compound; space group; case; functional; remark; result
NbVO4; P21/c, #14; FM; PBEsol; doubtful: it includes the strain energy of another functional's geometry; formation energy per atom -2.6 eV per atom
ZnGeN2; P3m1; +2.25% biaxial strain in the (0001) plane; PBE+D3(BJ); -; frequency of the lowest Γ-point optical mode (negative values denote imaginary frequencies) 126.7 1/cm
SnTiS4; Imma, #74; -1.5% (001) biaxial strain; PET-OMAD-S (machine-learned potential); -; volume per atom 21 A^3/atom
NbNiAl2; I4/mmm; -; r2SCAN; -; frequency of the lowest Γ-point optical mode (negative values denote imaginary frequencies) 137.4 1/cm
B2 PdCu; Pm-3m; at 12 GPa; revPBE; doubtful; electronic DOS in a window of about ±0.2 eV centered on the Fermi energy 0.642 states/eV per atom
Ge5Si9; R3m, #160; -1.5% [0001] uniaxial strain; LDA; -; volume per atom 21 A^3/atom
BAs; -; 2D form; PBE; -; E_vac − E_VBM 4.9 eV
HfTi3N4; Cmmm; +3% biaxial strain in the (100) plane; LDA; -; electronic DOS in a window of about ±0.2 eV centered on the Fermi energy 0.435 states/eV per atom